Relaxed structures from a DFT study of Se on Si's site at the perfect 60° dislocation in Si (Fd-3m)

They can include metastable forms and reference structures, such as a clean host or a free molecule. Learned potentials proposed many of the starting structures, and made any amorphous part.

The defect in the dipole's cell (SeSi575), relaxed in r2SCAN:
576
Lattice="18.2425 -18.9558 -1.0481 21.6862 18.9558 0.6063 0 0 15.3992" pbc="T T T"
Si 23.827 -0.404 -0.18
Si 25.967 0.441 -0.191
Si 17.625 -2.765 -0.059
Si 19.838 -16.194 0.008
Si 22.117 -15.39 0.021
Si 15.474 -3.599 0.007
Si 22.108 -3.56 -0.031
Si 24.317 -2.74 -0.011
Si 15.498 -15.436 0.064
Si 15.646 -13.084 0.133
Si 22.282 -13.025 0.071
Si 24.552 -12.263 0.112
Si 17.851 -12.249 0.087
Si 17.893 -9.89 0.106
Si 24.597 -9.871 0.109
Si 20.104 -9.083 0.082
Si 13.496 -6.834 0.144
Si 20.049 -6.721 0.051
Si 26.844 -6.647 0.123
Si 15.639 -5.952 0.087
Si 22.261 -5.924 0.051
Si 29.099 -3.304 0.141
Si 11.291 -3.181 0.143
Si 13.541 -9.153 0.173
Si 26.851 -9.072 0.168
Si 29.095 -5.757 0.186
Si 11.34 -9.883 0.34
Si 31.54 -2.634 0.348
Si 10.885 -0.932 0.33
Si 32.241 -0.327 0.444
Si 9.12 -6.14 0.48
Si 38.806 -0.424 0.509
Si 34.517 0.392 0.513
Si 6.903 -6.778 0.602
Si 9.133 -3.854 0.587
Si 34.965 2.727 0.727
Si 4.979 -2.73 0.753
Si 30.803 3.84 0.894
Si 33.03 6.766 0.877
Si 5.431 -0.398 0.966
Si 7.704 0.319 1.036
Si 1.146 0.425 0.971
Si 30.814 6.127 0.999
Si 8.401 2.625 1.133
Si 28.594 9.871 1.138
Si 29.054 0.915 1.152
Si 28.647 3.163 1.339
Si 10.837 3.288 1.341
Si 10.836 5.741 1.296
Si 26.443 6.818 1.336
Si 13.073 9.053 1.314
Si 26.394 9.136 1.306
Si 24.301 13.086 1.346
Si 17.631 5.894 1.432
Si 24.304 5.928 1.395
Si 19.878 6.518 1.439
Si 13.086 6.629 1.359
Se 19.828 9.071 1.396
Si 15.321 9.865 1.371
Si 22.192 9.942 1.374
Si 15.375 12.256 1.369
Si 22.082 12.28 1.393
Si 17.637 13.032 1.409
Si 24.447 15.439 1.415
Si 15.615 2.718 1.496
Si 22.315 2.742 1.544
Si 17.833 3.527 1.515
Si 24.465 3.576 1.476
Si 17.826 15.392 1.46
Si 20.108 16.192 1.472
Si 13.971 -0.46 1.675
Si 20.541 -0.416 1.729
Si 16.114 0.381 1.665
Si 22.719 0.399 1.738
Si 27.192 -0.292 1.757
Si 18.772 -15.394 1.944
Si 18.756 -3.569 1.882
Si 25.548 -3.497 1.946
Si 14.373 -2.81 1.927
Si 20.941 -2.763 1.872
Si 16.539 -16.24 1.967
Si 18.94 -13.035 2.001
Si 21.176 -12.231 1.996
Si 21.224 -9.865 2.006
Si 16.797 -9.099 2.036
Si 23.461 -9.076 2.024
Si 16.737 -6.745 2.012
Si 23.423 -6.697 1.987
Si 18.922 -5.929 1.969
Si 25.657 -5.881 2.024
Si 12.358 -3.907 2.047
Si 27.789 -2.607 2.002
Si 14.584 -12.266 2.066
Si 14.613 -9.928 2.094
Si 27.972 -9.922 2.112
Si 30.225 -6.623 2.135
Si 12.431 -6.19 2.122
Si 32.51 -5.882 2.245
Si 10.235 -9.163 2.304
Si 32.64 -3.496 2.28
Si 34.982 -2.763 2.345
Si 31.179 0.709 2.265
Si 10.224 -6.862 2.365
Si 35.514 -0.436 2.435
Si 8.114 -2.946 2.547
Si 37.779 0.381 2.452
Si 5.855 -5.953 2.55
Si 5.924 -3.625 2.646
Si 33.969 3.608 2.668
Si 10.838 -0.9 2.775
Si 31.763 2.934 2.759
Si 34.063 5.94 2.773
Si 2.193 -0.387 2.894
Si 4.474 0.42 2.934
Si 8.56 -0.663 2.956
Si 4.961 2.752 2.993
Si 29.72 6.828 2.975
Si 29.694 9.132 3.035
Si 7.302 3.473 3.059
Si 7.422 5.862 3.092
Si 27.554 6.048 3.243
Si 9.708 6.6 3.198
Si 11.957 9.901 3.222
Si 25.305 9.947 3.219
Si 12.142 2.618 3.322
Si 14.27 5.864 3.307
Si 23.198 6.716 3.318
Si 16.445 9.048 3.298
Si 23.135 9.068 3.321
Si 18.767 12.257 3.323
Si 25.331 12.274 3.259
Si 21.006 13.044 3.335
Si 25.565 2.794 3.42
Si 14.389 3.483 3.387
Si 27.651 3.723 3.372
Si 21.02 5.895 3.394
Si 16.503 6.673 3.355
Si 21.184 15.402 3.386
Si 23.422 16.236 3.369
Si 12.684 0.3 3.502
Si 18.992 2.739 3.468
Si 21.178 3.534 3.453
Si 18.632 9.915 3.463
Si 17.221 -0.428 3.633
Si 19.387 0.392 3.627
Si 23.932 -0.393 3.687
Si 26.099 0.486 3.686
Si 22.112 -3.554 3.818
Si 17.634 -2.771 3.798
Si 24.328 -2.741 3.841
Si 19.837 -16.191 3.858
Si 15.481 -15.436 3.899
Si 22.114 -15.384 3.869
Si 22.28 -13.021 3.92
Si 17.849 -12.251 3.934
Si 20.104 -9.083 3.93
Si 20.051 -6.718 3.898
Si 15.638 -5.959 3.942
Si 22.265 -5.921 3.899
Si 15.485 -3.604 3.852
Si 11.213 -3 3.857
Si 15.64 -13.081 3.971
Si 24.55 -12.259 3.958
Si 17.892 -9.89 3.954
Si 24.596 -9.869 3.957
Si 26.85 -9.072 4.017
Si 13.509 -6.874 4.049
Si 26.841 -6.649 3.972
Si 29.089 -5.762 4.032
Si 29.085 -3.312 3.982
Si 13.544 -9.185 4.052
Si 11.337 -9.907 4.196
Si 31.507 -2.641 4.187
Si 32.069 -0.306 4.206
Si 9.129 -6.094 4.317
Si 34.414 0.405 4.322
Si 6.912 -6.751 4.444
Si 9.125 -3.795 4.411
Si 38.816 -0.432 4.362
Si 5.001 -2.737 4.62
Si 34.938 2.729 4.56
Si 33.02 6.739 4.735
Si 1.136 0.429 4.813
Si 30.81 3.781 4.768
Si 5.528 -0.413 4.857
Si 30.805 6.08 4.862
Si 7.872 0.294 4.974
Si 8.43 2.628 4.993
Si 28.594 9.896 4.98
Si 26.426 6.859 5.13
Si 26.386 9.17 5.128
Si 10.851 3.294 5.2
Si 10.842 5.744 5.15
Si 24.3 5.937 5.245
Si 13.089 6.629 5.214
Si 13.08 9.051 5.164
Si 15.336 9.858 5.23
Si 22.046 9.889 5.238
Si 15.386 12.246 5.22
Si 22.09 12.248 5.249
Si 24.298 13.077 5.21
Si 15.606 2.716 5.345
Si 28.724 2.983 5.325
Si 24.452 3.582 5.331
Si 17.665 5.894 5.29
Si 19.877 6.691 5.295
Si 19.849 9.053 5.275
Si 17.654 13.01 5.265
Si 17.837 15.381 5.307
Si 24.459 15.431 5.279
Si 20.109 16.191 5.322
Si 22.308 2.74 5.393
Si 17.822 3.528 5.37
Si 13.838 -0.507 5.498
Si 16.007 0.369 5.5
Si 20.554 -0.419 5.562
Si 22.72 0.4 5.557
Si 18.761 -3.574 5.736
Si 20.945 -2.765 5.723
Si 27.253 -0.32 5.682
Si 16.522 -16.237 5.81
Si 18.763 -15.399 5.792
Si 21.172 -12.235 5.847
Si 23.418 -6.703 5.838
Si 18.929 -5.931 5.82
Si 12.285 -3.741 5.81
Si 25.545 -3.508 5.8
Si 14.373 -2.815 5.764
Si 18.934 -13.039 5.851
Si 14.601 -12.28 5.922
Si 21.22 -9.869 5.857
Si 16.802 -9.097 5.887
Si 23.459 -9.081 5.874
Si 16.745 -6.743 5.863
Si 12.382 -6.066 5.938
Si 25.653 -5.89 5.877
Si 27.792 -2.639 5.861
Si 14.63 -9.953 5.954
Si 27.976 -9.916 5.96
Si 30.228 -6.615 5.984
Si 10.236 -9.146 6.143
Si 32.514 -5.874 6.088
Si 32.64 -3.483 6.12
Si 10.214 -6.842 6.204
Si 34.983 -2.761 6.186
Si 35.472 -0.427 6.242
Si 31.378 0.651 6.224
Si 37.758 0.382 6.281
Si 5.873 -5.949 6.406
Si 8.176 -2.947 6.421
Si 29.1 0.882 6.407
Si 5.969 -3.618 6.511
Si 34.012 3.616 6.534
Si 31.823 2.934 6.633
Si 34.08 5.944 6.629
Si 2.169 -0.384 6.726
Si 4.433 0.43 6.745
Si 4.958 2.757 6.835
Si 29.709 6.849 6.813
Si 8.762 -0.722 6.914
Si 7.301 3.487 6.9
Si 7.421 5.871 6.938
Si 29.695 9.15 6.873
Si 9.708 6.607 7.046
Si 27.578 3.891 7.134
Si 27.503 6.174 7.058
Si 23.141 9.083 7.15
Si 11.962 9.907 7.071
Si 25.322 9.919 7.086
Si 25.352 12.257 7.114
Si 12.145 2.587 7.181
Si 14.386 3.475 7.239
Si 14.274 5.859 7.159
Si 21.017 5.905 7.22
Si 16.507 6.676 7.199
Si 23.197 6.73 7.169
Si 16.472 9.055 7.158
Si 18.701 9.857 7.18
Si 18.765 12.222 7.183
Si 20.999 13.032 7.181
Si 21.174 15.391 7.234
Si 23.406 16.237 7.211
Si 18.996 2.739 7.314
Si 25.566 2.791 7.257
Si 21.18 3.545 7.304
Si 17.219 -0.424 7.448
Si 12.747 0.274 7.426
Si 23.828 -0.408 7.523
Si 19.397 0.393 7.456
Si 25.966 0.441 7.51
Si 17.625 -2.766 7.641
Si 19.833 -16.196 7.707
Si 22.115 -15.394 7.72
Si 15.474 -3.6 7.707
Si 22.109 -3.561 7.669
Si 24.318 -2.743 7.69
Si 15.498 -15.437 7.764
Si 15.645 -13.085 7.833
Si 22.28 -13.027 7.77
Si 24.551 -12.265 7.811
Si 17.85 -12.25 7.787
Si 17.892 -9.891 7.805
Si 24.597 -9.872 7.808
Si 20.103 -9.084 7.781
Si 13.496 -6.835 7.844
Si 20.049 -6.722 7.751
Si 26.845 -6.648 7.823
Si 15.638 -5.953 7.786
Si 22.261 -5.925 7.751
Si 29.1 -3.305 7.841
Si 11.29 -3.181 7.842
Si 13.539 -9.153 7.872
Si 26.852 -9.072 7.867
Si 29.096 -5.758 7.886
Si 11.339 -9.883 8.039
Si 31.541 -2.636 8.048
Si 10.884 -0.933 8.029
Si 32.241 -0.328 8.144
Si 9.121 -6.14 8.18
Si 38.801 -0.426 8.208
Si 34.517 0.39 8.212
Si 6.904 -6.778 8.302
Si 9.133 -3.854 8.287
Si 34.965 2.727 8.426
Si 4.977 -2.736 8.453
Si 30.802 3.841 8.593
Si 33.029 6.766 8.577
Si 5.427 -0.401 8.666
Si 7.702 0.315 8.735
Si 1.146 0.42 8.671
Si 30.813 6.127 8.698
Si 8.398 2.623 8.832
Si 28.593 9.871 8.838
Si 29.053 0.915 8.852
Si 28.646 3.163 9.039
Si 10.837 3.288 9.041
Si 10.838 5.741 8.995
Si 26.438 6.82 9.035
Si 13.083 9.055 9.014
Si 26.394 9.139 9.005
Si 24.292 13.078 9.046
Si 17.673 5.901 9.132
Si 24.297 5.934 9.094
Si 13.088 6.63 9.059
Si 19.882 6.702 9.13
Si 19.835 9.065 9.098
Si 15.336 9.857 9.072
Si 22.04 9.883 9.074
Si 22.089 12.241 9.092
Si 15.387 12.251 9.069
Si 17.657 13.018 9.108
Si 24.444 15.43 9.115
Si 15.618 2.717 9.195
Si 22.314 2.742 9.243
Si 17.827 3.537 9.215
Si 24.462 3.581 9.174
Si 17.829 15.385 9.159
Si 20.109 16.189 9.172
Si 13.971 -0.462 9.374
Si 20.541 -0.417 9.429
Si 16.111 0.381 9.364
Si 22.719 0.4 9.438
Si 27.191 -0.293 9.456
Si 18.771 -15.395 9.645
Si 18.756 -3.57 9.582
Si 25.549 -3.499 9.646
Si 14.371 -2.812 9.626
Si 20.941 -2.764 9.571
Si 16.537 -16.24 9.668
Si 18.938 -13.036 9.701
Si 21.175 -12.232 9.696
Si 21.223 -9.866 9.706
Si 16.796 -9.099 9.736
Si 23.461 -9.077 9.723
Si 16.736 -6.746 9.712
Si 23.423 -6.698 9.687
Si 18.921 -5.93 9.668
Si 25.657 -5.883 9.725
Si 12.357 -3.909 9.746
Si 27.789 -2.608 9.702
Si 14.583 -12.266 9.766
Si 14.612 -9.929 9.794
Si 27.974 -9.922 9.811
Si 30.228 -6.622 9.835
Si 12.431 -6.191 9.822
Si 32.515 -5.884 9.941
Si 10.235 -9.163 10.004
Si 32.64 -3.498 9.981
Si 34.982 -2.766 10.043
Si 31.178 0.708 9.964
Si 10.223 -6.862 10.065
Si 35.511 -0.438 10.135
Si 8.115 -2.946 10.247
Si 37.778 0.379 10.154
Si 5.856 -5.954 10.25
Si 5.925 -3.626 10.347
Si 33.969 3.608 10.368
Si 10.838 -0.9 10.475
Si 31.762 2.934 10.458
Si 34.062 5.94 10.472
Si 2.19 -0.389 10.597
Si 4.473 0.417 10.636
Si 8.56 -0.664 10.657
Si 4.959 2.75 10.694
Si 29.719 6.828 10.675
Si 29.695 9.132 10.734
Si 7.301 3.471 10.759
Si 7.422 5.861 10.793
Si 27.552 6.049 10.941
Si 9.708 6.6 10.896
Si 11.96 9.901 10.919
Si 25.305 9.944 10.922
Si 12.143 2.619 11.021
Si 14.278 5.867 11.004
Si 16.511 6.682 11.039
Si 23.189 6.727 11.016
Si 16.474 9.06 11.005
Si 23.136 9.082 10.986
Si 18.705 9.86 11.015
Si 18.77 12.226 11.03
Si 25.335 12.271 10.956
Si 21.004 13.036 11.024
Si 25.564 2.796 11.116
Si 14.39 3.485 11.083
Si 21.175 3.551 11.146
Si 27.651 3.724 11.071
Si 21.008 5.909 11.057
Si 21.182 15.394 11.086
Si 23.421 16.232 11.069
Si 12.684 0.3 11.201
Si 18.992 2.74 11.16
Si 17.22 -0.429 11.331
Si 19.385 0.394 11.324
Si 23.932 -0.393 11.384
Si 26.098 0.487 11.385
Si 22.112 -3.555 11.517
Si 17.633 -2.771 11.497
Si 24.328 -2.741 11.54
Si 19.838 -16.191 11.559
Si 15.482 -15.436 11.6
Si 22.114 -15.383 11.571
Si 22.28 -13.021 11.619
Si 17.849 -12.251 11.634
Si 20.104 -9.083 11.629
Si 20.051 -6.719 11.597
Si 15.638 -5.959 11.642
Si 22.265 -5.921 11.598
Si 15.485 -3.605 11.552
Si 11.213 -3 11.556
Si 15.64 -13.081 11.671
Si 24.55 -12.259 11.658
Si 17.892 -9.891 11.654
Si 24.596 -9.869 11.656
Si 26.85 -9.073 11.716
Si 13.509 -6.875 11.748
Si 26.841 -6.649 11.672
Si 29.089 -5.762 11.731
Si 29.085 -3.312 11.682
Si 13.544 -9.186 11.752
Si 11.337 -9.908 11.895
Si 31.507 -2.641 11.887
Si 32.069 -0.306 11.906
Si 9.13 -6.094 12.018
Si 34.414 0.405 12.023
Si 6.913 -6.751 12.143
Si 9.126 -3.795 12.111
Si 38.817 -0.431 12.065
Si 5.002 -2.736 12.32
Si 34.938 2.729 12.26
Si 33.02 6.739 12.435
Si 1.136 0.429 12.517
Si 30.81 3.781 12.468
Si 5.528 -0.413 12.559
Si 30.805 6.081 12.56
Si 7.872 0.294 12.674
Si 8.431 2.629 12.693
Si 28.597 9.896 12.683
Si 10.842 5.745 12.85
Si 26.427 6.86 12.831
Si 26.39 9.171 12.822
Si 10.852 3.295 12.899
Si 24.3 5.939 12.932
Si 13.089 6.63 12.907
Si 13.08 9.052 12.865
Si 19.849 9.056 12.924
Si 15.336 9.859 12.916
Si 22.047 9.889 12.913
Si 15.386 12.247 12.923
Si 22.091 12.248 12.94
Si 24.299 13.077 12.905
Si 15.606 2.717 13.041
Si 28.724 2.983 13.024
Si 24.453 3.584 13.029
Si 17.665 5.896 12.977
Si 19.876 6.695 12.974
Si 17.653 13.013 12.951
Si 17.838 15.384 13.01
Si 24.459 15.431 12.98
Si 20.109 16.192 13.019
Si 22.307 2.747 13.081
Si 17.822 3.529 13.062
Si 13.838 -0.507 13.197
Si 16.006 0.37 13.198
Si 20.554 -0.418 13.258
Si 22.718 0.404 13.252
Si 18.761 -3.573 13.434
Si 20.945 -2.764 13.421
Si 27.254 -0.319 13.38
Si 16.524 -16.236 13.51
Si 18.764 -15.397 13.493
Si 21.173 -12.234 13.547
Si 23.419 -6.702 13.537
Si 18.93 -5.931 13.519
Si 12.285 -3.74 13.51
Si 25.545 -3.507 13.499
Si 14.373 -2.815 13.464
Si 18.935 -13.038 13.551
Si 14.601 -12.279 13.622
Si 21.221 -9.868 13.556
Si 16.802 -9.097 13.587
Si 23.459 -9.08 13.573
Si 16.745 -6.742 13.562
Si 12.383 -6.066 13.638
Si 25.653 -5.889 13.577
Si 27.791 -2.639 13.56
Si 14.631 -9.953 13.654
Si 27.973 -9.917 13.66
Si 30.225 -6.615 13.684
Si 10.239 -9.145 13.844
Si 32.509 -5.87 13.784
Si 32.64 -3.481 13.821
Si 10.215 -6.842 13.904
Si 34.982 -2.757 13.885
Si 35.475 -0.424 13.943
Si 31.379 0.651 13.923
Si 37.759 0.384 13.983
Si 5.874 -5.949 14.106
Si 8.176 -2.946 14.121
Si 29.1 0.883 14.106
Si 5.969 -3.617 14.211
Si 34.012 3.616 14.234
Si 31.823 2.934 14.333
Si 34.08 5.945 14.328
Si 2.173 -0.382 14.428
Si 4.434 0.433 14.446
Si 4.961 2.759 14.535
Si 29.711 6.849 14.513
Si 8.762 -0.721 14.614
Si 7.302 3.489 14.6
Si 7.422 5.872 14.638
Si 29.698 9.149 14.574
Si 9.708 6.607 14.746
Si 18.632 9.926 14.729
Si 27.58 3.891 14.834
Si 27.506 6.174 14.756
Si 23.145 9.072 14.815
Si 11.958 9.907 14.768
Si 25.328 9.922 14.787
Si 25.351 12.259 14.81
Si 12.145 2.588 14.88
Si 14.386 3.474 14.936
Si 14.267 5.858 14.855
Si 21.026 5.901 14.886
Si 16.501 6.671 14.884
Si 23.208 6.721 14.869
Si 16.447 9.048 14.864
Si 18.763 12.262 14.888
Si 21.003 13.043 14.87
Si 21.177 15.4 14.934
Si 23.406 16.242 14.911
Si 18.994 2.739 15.006
Si 25.567 2.791 14.954
Si 21.18 3.537 15.002
Si 17.219 -0.423 15.146
Si 12.748 0.274 15.126
Si 19.398 0.392 15.154
